Neutral La_{Au} in Ca3LaAu4 (space group Im-3m) (32 atoms per supercell) was studied in r2SCAN-L, where its DOS within ~0.4 eV of EF equals 0.684 states/eV per atom. N substituting for C (next to 2 Ta and 4 Ti) in Ti5Ta3C4 (space group Cm) (1 in 8) was studied in HSE06, where its DOS within ~0.4 eV of EF equals 0.439 states/eV per atom. Within PBEsol, Nb5WMn4(110) (space group P4/mmm) (slab thickness = 4.3 Å) is found to have a work function φ of 4.4 eV. Cl substituting for Te (site 5 of 5) in La2Te5 (space group P21/m) (1 in 20) was studied in r2SCAN+D3(BJ), where its substitutional energy equals -0.4 eV. Neutral V_{Sb} in CuSnSb (space group P3m1) (27-atom simulation cell, with respect to the elemental phases) was studied in SevenNet-l3i5 (machine-learned potential), where its energy of formation equals 1.1 eV. Within rev-vdW-DF2, ZrPt7Ge2 (space group I4/mmm) is found to have a calculated band gap of 0.0 eV. Ca2La2Pd2CuAg (space group Cm) was studied in HSE06, where its DOS within ~0.4 eV of EF equals 0.566 states/eV per atom, its G_VRH equals 19.03 GPa, its Hill Young's modulus EH equals 50.52 GPa, its frequency of the highest optical mode at Γ in the computed cell equals 184.6 cm^-1, its enthalpy of mixing ΔH_mix from the Amm2 end members CaLaPdCu and CaLaPdAg equals 2.415 meV/atom and its Poisson's ratio (Hill) equals 0.327. Within HSE06, O_{N} (next to 3 Mo and 3 Zr) in ZrMoN2 (space group Pnma) (sublattice concentration 1/16) is found to have a DOS within ~0.4 eV of EF of 0.183 states/eV per atom.